PBEsol predicts that the band of the antisymmetric C-H stretch of CH3 bonded to O (6 modes per cell) at the reacting site after the step Hf-O-H* + Ti(OMe)4 → Hf-O-Ti(OMe)3* + MeOH (earlier: HfCl4 binds at O-H and loses Cl as HCl, then H2O replaces the grafted group's Cl with OH, releasing HCl (three times)) on α-cristobalite SiO2(101) surface with 4.9 single silanol groups per nm² (A_cell = 1.6 nm²) (remark: the product may have lower forms) has a mean length of the stretching bonds of 1.105 Å.
r²SCAN+rVV10 predicts that the band of the N-H stretch of hydrogen-bonded NH2 bonded to Hf and Si (one mode per cell) at the reacting site after the step N-H* + HfCl4 → N-HfCl3* + HCl on β-Si3N4(0001) with 6.0 NH2 and 6.0 NH per nm² (1.5 nm² cell) (remark: the product may have lower forms) has a mean length of the stretching bonds of 1.026 Å, a Cartesian force constant between the bond's two atoms (along the bond) of 36.2 eV/Å² and a hydrogen-bond length from H to Cl of 2.21 Å.